Simulation summary

PET-OMAD-S (machine-learned potential) run on AlSrGeH in P3m1 finished: volume per atom = 19 Å³/atom